Simulation summary

Formula  Space group  Functional  Compression modulus [GPa]
Ag<sub>2</sub>GeS<sub>3</sub>  Cmc2<sub>1</sub>  r²SCAN  56
ZrInAl<sub>2</sub>  I4/mmm  r²SCAN  101
SrLaAlGeO<sub>6</sub>  F-43m  r²SCAN  203
Zr8N7  C2/m  r²SCAN  237
KAlGeO<sub>4</sub>  P2<sub>1</sub>  r²SCAN  47
K<sub>2</sub>Os<sub>2</sub>O<sub>9</sub>  P-1  r²SCAN+U  24
LiCaLaWO6  Pc  r²SCAN  101
SrPbYTaO<sub>6</sub>  R3  r²SCAN  119